Calculated properties

Formula  Space group  Case  Functional  Remark  Result
fluorinated monoclinic HfO2(-111), with 18.3 F per nm²  -  ligand transfer F* + BCl3 → Cl* + BFCl2, which hands Cl to a top Hf atom (originally bonded to 5 F and 3 O; already with 1 Cl in place of as many F), 1.31 nm² cell  HSE06-D3(BJ)//r2SCAN+rVV10  not checked against measurements; a surface atom is also pulled from its site; the starting surface has a lower form; the surface is metastable, as it has a lower form  reaction energy (from the separated reactants to the separated products) 0.04 eV; reaction energy (from the separated reactants to the adsorbed products, before desorption) -0.57 eV; desorption energy of the gaseous product 0.61 eV
polar orthorhombic (Pca21) ZrO2 with Y on 6.25% of the cation sites and compensating vacancies on 1.56% of the O sites  -  clamped to the polar phase's (001) plane at +1% biaxial strain, in its own lowest orientation, one quasi-random Zr30Y2O63 cell  r²SCAN  not checked against measurements  shortest edge of the pseudocubic cell 5.066 Å; middle edge of the pseudocubic cell 5.138 Å; longest edge of the pseudocubic cell 5.349 Å
adsorbate-free Si(100) with buckled Si-Si dimers in a p(2×2) arrangement  -  C atom (bonded to 3 H and Si; one of 2 alike) of intact adsorbed SiMe2Cl2, areal coverage of 0.85 per square nanometer  PBEsol ΔSCF on r2SCAN+rVV10 geometries  its lab check passed, but had no case like this; at best metastable, as a reacted form is lower  core-level C 1s binding energy (from the vacuum level of the adsorbate-free surface, calibrated to one measured line) 289.85 eV
cobalt disilicide  Fm-3m, no. 225  self-supporting film (orientation (111), thickness 1.84 nm), atomic layers: 18, termination: Si on Co (both surfaces), as-cut outer layer spacing: 0.77 Å, adsorbate: H (ordered, top surface), coverage: 8.2 atoms/nm², temperature: 300 K, current direction: [1-21]  RPBE on rescaled r2SCAN geometries  not checked against measurements  ballistic conductance per width (Fermi level shifted by -0.2 eV) 17.5 G₀/nm; ballistic conductance per width (Fermi level shifted by -0.1 eV) 16.0 G₀/nm; ballistic conductance per width (Fermi level shifted by +0.1 eV) 15.3 G₀/nm; ballistic conductance per width (Fermi level shifted by +0.2 eV) 14.2 G₀/nm
amorphous SiO2 with 4.1 Si-CH3 per nm²  -  etch step (*O)3Si(CH3) + HF(g) + H2O(g) → (*O)3SiF + CH4(g) + H2O(g) (HF replacing CH3, with H2O as the proton's relay), starting geometry around one Si atom: Si-O bonds of 1.62, 1.64 and 1.67 Å, Si-C bond of 1.85 Å, in a cell of 1.45 nm²  transition-state theory on ωB97M-V//r2SCAN+rVV10  r2SCAN+rVV10 missed its lab check on barriers; a lower path may exist; may include the release of crowding strain; one patch of a glass that a learned potential made; one site of one small amorphous model  log10 of the rate constant of crossing the barrier in s⁻¹ (from the adsorbed state, 25 °C) -28.2; log10 of the rate constant of crossing the barrier in s⁻¹ (from the adsorbed state, 250 °C) -11.5; log10 of the rate constant of crossing the barrier in s⁻¹ (from the adsorbed state, 600 °C) -2.6
silicon carbide  F-43m, no. 216  lattice C atom given an initial recoil energy, 20.6 eV transferred to an atom coordinated to 4 Si, single event, 184 atoms per cell, 0 K, initial momentum along [0.17 -1 0.01], 48° off the direction to a bonded atom, C lying 4.3 Å downrange at a lateral offset of 0.7 Å  PBEsol on r2SCAN geometries  not checked against measurements  energy stored in the relaxed damage 10.44 eV
amorphous Al$_{2}$O$_{3}$ with 7.2×10¹⁴ OH/cm²  -  reaction O-H* + Si3H8 → O-SiH2(SiH3)* + SiH4, surface cell area 1.11 nm²  HSE06-D3(BJ)//r2SCAN+rVV10  r2SCAN+rVV10 missed its lab check on barriers; a higher saddle may lie on the way; one patch of a glass that a learned potential made; other bonds change too; the slab has a lower form  transition-state energy (relative to the separated reactants) 0.00 eV
first intermediate in the aqueous cleavage of the Si-Si bond of Si(GeH3)2(OH)-SiH3 (a cluster model of SiGe) by HF2⁻  -  3 further explicit waters, etchant at 1 mol/L, associative path; at this point: adduct  ωB97M-V/SMD//B3LYP-D4  -  Si-Si Wiberg bond order (bond to the leaving group) 0.95; intrinsic atomic orbital charge on the central Si 0.68 e; intrinsic atomic orbital charge on the leaving Si 0.36 e; Si-F Wiberg bond order (new bond) 0.38
a-InGaZnO$_{4}$ surface, OH coverage 6.9 nm⁻²  -  reaction O-H* + O-SiH2(NHtBu)* → (O)2SiH2* + tBuNH2 (later ligand exchange; following O-H* + SiH2(NHtBu)2 → O-SiH2(NHtBu)* + tBuNH2; the grafted Si is bonded to one O of the surface), 1.16 nm² supercell  r2SCAN+rVV10  this method missed its lab check on barriers; may be largely strain; one patch of a glass that a learned potential made; other bonds change too; the saddle covers only part of the step  overall barrier (largest rise from any state to a later one, desorption included) 1.30 eV
the gas-phase reaction ScCp2Cl → ScCp2 + Cl  -  -  ωB97M-V//PBE0-D3(BJ)  not checked against measurements  reaction enthalpy at 298 K 484.5 kJ/mol
CHCO adsorbed on the Rh (111) facet  -  -  r2SCAN+rVV10//rev-vdW-DF2  the same calculation in rev-vdW-DF2 missed its lab check; the slab's lower magnetic state isn't used  formation energy (against CH4(g), H2O(g) and H2(g)) 2.70 eV
Hf$_{5}$Pd$_{9}$P$_{7}$  Amm2, no. 38  r²SCAN meta-GGA geometry, axes labelled b, c, a from longest to shortest  r2SCAN + spin-orbit coupling  -  ballistic conductance per area (across the (111) plane) 0.149 ×10¹⁵ S/m²
SiH$_{3}$SiH$_{2}$ surface species on ScSi(010) with Sc and Si in the topmost layer (axis lengths c < a < b)  -  -  RPBE//rev-vdW-DF2  the same calculation in rev-vdW-DF2 missed its lab check  formation energy (against SiH4(g) and H2(g)) -0.93 eV
bixbyite indium(III) oxide  Ia-3, no. 206  $\mathrm{Ag_{In}}$, In(C2) site, charge q = 0, n$_{def}$ = 1e20 cm⁻³  PBEsol (partly with r2SCAN force constants) + T-matrix and Boltzmann transport  the same calculation in r2SCAN missed its lab check; the change in the bonds probably reaches beyond the atoms calculated  mean phonon-defect scattering rate from the mass change alone (0.5 THz) 6.3e-05 ns⁻¹; mean phonon-defect scattering rate from the mass change alone (1 THz) 0.0010 ns⁻¹; mean phonon-defect scattering rate from the mass change alone (1.5 THz) 0.0055 ns⁻¹; mean phonon-defect scattering rate from the mass change alone (2 THz) 0.020 ns⁻¹; mean phonon-defect scattering rate from the mass change alone (3 THz) 0.15 ns⁻¹; mean phonon-defect scattering rate from the mass change alone (4 THz) 0.46 ns⁻¹
IrAl(001)/PbTiO$_{3}$(001)/IrAl(001) capacitor (P4mm film, Ir-terminated electrodes) under short-circuit boundary conditions  -  16 cation planes thick, ending in TiO2 below and PbO above, CsCl-type IrAl strained to fit the film, abrupt single-domain model, polarized toward the top interface  LDA on r2SCAN+rVV10 geometries  the same calculation in HSE06 missed its lab check; the electrode is strained by up to 8.3%  electron barrier (interface that the polarization points away from) 0.56 eV; electron barrier (interface that the polarization points toward) 0.52 eV; hole barrier (interface that the polarization points away from) 1.08 eV; hole barrier (interface that the polarization points toward) 1.12 eV
reaction Ir(EtCp)(chd)* + H* → Ir(chd)* + EtCpH* on Ir(111)  -  EtCpH: 1-ethylcyclopentadiene, chd: 1,3-cyclohexadiene  harmonic transition-state theory on RPBE//rev-vdW-DF2  the path may rise further; only an estimate, as no saddle converged  log10 of the forward rate constant in s⁻¹ (200 °C, per site at unit coverages) 0.3; log10 of the forward rate constant in s⁻¹ (300 °C, per site at unit coverages) 2.5; log10 of the forward rate constant in s⁻¹ (400 °C, per site at unit coverages) 4.1; log10 of the backward rate constant in s⁻¹ (300 °C, per site at unit coverages) -12.9
β-Ga2O3  C2/m  As on O's site, on the O site with 3 Ga neighbours at a mean 1.91 Å, net spin 1 μB at charge 0 and 0 μB at charge -1  r²SCAN  one charge is never the lowest (negative U)  mass-weighted displacement ΔQ between the charge states (0/-1) 3.34 amu^½ Å; largest displacement of an atom between the charge states (0/-1) 0.22 Å
gaseous SeHMe  -  name: hydrido(methyl)selenium  ωB97M-V//ωB97X-D3(BJ)  not checked against measurements  adiabatic ionization energy 8.89 eV
initially bare Cu(110), after adsorbing 1.4 H per nm²  -  0.72 nm² cell  r2SCAN+rVV10  from a provisional projection  mean H-Cu ICOHP (added H bonded to 3 Cu) -1.27 eV; mean H-Cu bond order ICOBI (added H bonded to 3 Cu) 0.17
O(2×2)/Ru(0001) surface with hcp-site O at 1/4 ML coverage  -  surface Ru atom (bonded to H, O and 9 Ru; 1.1 Å below the adsorbate-free surface's top heavy atom) beside the adsorbed product of the step Pt(MeCp)Me3 → C9H15Pt* + H* (Pt(MeCp)Me3 dissociates at a C-H bond of the ring's methyl), areal coverage of 0.99 per square nanometer  r2SCAN+rVV10  the product may have lower forms  bond length Ru-H 1.90 Å; bond length Ru-O 2.02 Å; shortest bond length Ru-Ru 2.58 Å; longest bond length Ru-Ru 2.82 Å
PdAl  P2$_{1}$3, no. 198  -  r2SCAN+rVV10//rev-vdW-DF2  counts from a falsely ferromagnetic state of an element  harmonic enthalpy of formation at 298 K -0.919 eV/atom
hafnium adatom on free-standing monolayer hexagonal BN  -  -  r2SCAN+rVV10  -  most stable charge with Fermi level in mid gap 0.00 e
NiZnSb  F-43m, no. 216  -  GGA-PBEsol  not checked against measurements  squared Drude plasma energy 45.2 eV²
interstitial F in a stack of orthorhombic Hf0.5Zr0.5O2 between TiN(111) electrodes with 5.6 more O per nm²  -  2.4 Å from the terminating plane of the electrode at interface 1, density per area 6.3×10¹³ cm⁻²  GGA-PBEsol  one site in one model; not checked against measurements  formation energy at the electrode's Fermi level (against F2 molecules) -3.42 eV
one Al adatom on free-standing monolayer h-BN with a Stone-Wales defect  -  adsorbed from above  r2SCAN+rVV10  this method missed its lab check; the atom heals the defect  height above the sheet's mid-plane 1.57 Å
bare RuAl(110) following nitrogen adsorption, 8.0 × 10¹⁴ cm⁻² N added  -  reaction N(g) → N(surface), 1.00 nm² supercell  RPBE//r2SCAN+rVV10  r2SCAN+rVV10 missed its lab check; r2SCAN+rVV10's magnetism here may be an artefact; this coverage is unstable against its neighbours, or a lower structure was missed  mean reaction energy (from zero up to this coverage) -4.95 eV
rhodium silicide  P2$_{1}$3, no. 198  freestanding NW (wire axis ∥ [100], D = 1.15 nm), Rh$_{19}$Si$_{19}$ per period, 38 atoms in total  PBEsol on rescaled r2SCAN geometries  this method missed its lab check on elements' work functions  work function 4.78 eV
H-phase Ti$_{2}$AlC  -  -  RPBE  not checked against measurements  squared Drude plasma energy (along a) 18.6 eV²; squared Drude plasma energy (along c) 4.07 eV²
amorphous HfO2 on monolayer WSe2  -  Hf atom (bonded to 8 O at 1.92 to 2.75 Å; 2.6 Å into the amorphous HfO2 from the interface) in a stack  r2SCAN ΔSCF on HSE06+D3(BJ) geometries  atoms' shifts narrowly missed their lab check; one small model of the interface; the frozen core made Hf's shifts 21% too large in test molecules  core-level Hf 4f binding-energy shift (relative to the mean line inside the amorphous HfO2) -0.19 eV
Pt  Fm-3m  -  r2SCAN on rescaled PBEsol geometries  not checked against measurements  bulk ballistic conductance per area at 300 K (along [10-1]) 2.03 ×10¹⁵ S/m²
2H-tungsten disulfide  -  $\mathrm{C_{W}}$  DD-RSH-CAM  -  distance from the C atom to its nearest neighbour, S (charge 0) 1.78 Å; displacement of the C atom from the lattice site (charge 0) 1.18 Å; distance from the C atom to its nearest neighbour, S (charge -1) 1.79 Å; displacement of the C atom from the lattice site (charge -1) 1.11 Å; distance from the C atom to its nearest neighbour, S (charge -2) 1.82 Å; displacement of the C atom from the lattice site (charge -2) 0.80 Å
the gas-phase reaction [ZnI2]2 → 2 ZnI2  -  -  ωB97M-V//PBE0-D3(BJ)  not checked against measurements  dissociation enthalpy at 298 K 75.4 kJ/mol; Gibbs energy of reaction at 298 K and 1 bar 34 kJ/mol; Gibbs energy of reaction at 500 K and 1 bar 4 kJ/mol; Gibbs energy of reaction at 700 K and 1 bar -26 kJ/mol